DFT results

Q: What does DFT (r2SCAN) give for Rh3AuZn4 (Pmmm)?
A: The N(E_F) is 0.29 per eV per atom.

Q: What does r²SCAN+U+rVV10 give for tetragonal Sr2MnO3Br (P4/nmm, no. 129)?
A: The net magnetization is 0.57 μB per atom.

Task: estimate the r²SCAN shifted to the HSE06 gap result for orthorhombic Ra2SrF6 (Immm, no. 71).
Answer: static refractive index n(0) 1.51, electronic part of the relative permittivity (ε_el) 2.28, refractive index at 589 nm 1.52, long-wavelength birefringence 0.001, Δn at 589 nm 0.002 and Abbe number V_d 94

Q: What does DFT (r2SCAN) give for cubic SrCuGa (P213, no. 198)?
A: The electric field gradient V_zz at Sr is -1.03 ×10²¹ V/m², the Sr quadrupolar asymmetry parameter η_Q is 0.00, the Sr quadrupolar coupling magnitude is 7.58 MHz, the highest pure quadrupole resonance frequency of strontium is 1.26 MHz, the electric field gradient V_zz at Cu is 4.91 ×10²¹ V/m² and the Cu quadrupolar asymmetry parameter η_Q is 0.00.

Q: What does DFT (r2SCAN) give for orthorhombic AlCrS3 (Pnma, no. 62)?
A: The average Bader volume per Al atom is 5.2 Å^3, the average Bader volume per Cr atom is 9.8 Å^3 and the average Bader volume per S atom is 29.0 Å^3.

Task: estimate the DFT (r2SCAN) result for orthorhombic Cs2BrClF8 (Immm, no. 71).
Answer: energy spacing of the two uppermost valence bands 0.41 eV

Q: What does r²SCAN+rVV10 give for monoclinic Ba2AuZnN (P21/m, no. 11)?
A: The electron occupation of the 2p subshell per nitrogen atom is 4.7 and the barycentre of the filled part of the N 2p band referenced to the Fermi energy is -2.29 eV.

Q: What does r²SCAN+rVV10 give for hexagonal Ta3TeI7 (P63mc, no. 186)?
A: The average volume per atom is 32.1 Å³/atom.